Simulation summary

With r2SCAN, we obtain for orthorhombic BaZnTe2O7 (Ama2) a lowest zone-center optical phonon frequency (negative if imaginary) of 60.21 cm⁻¹.
Calculations on MgHf3C4 (Pm-3m) with MACE-MPA-0 (machine-learned potential) yield a polycrystalline longitudinal sound velocity of 6.245 km/s, a shear sound speed (polycrystalline) of 3.678 km/s and a Debye temperature from elastic wave velocities of 523.0 K.
With optB88-vdW, we obtain for orthorhombic Ta6CN5 (Amm2) (remark: doubtful: it includes the strain energy of another functional's geometry) a formation energy of -1.21 eV atom⁻¹.
With HSE06, we obtain for Na2AlH5 (P4/mmm) a volume of 12.2 Å³/atom.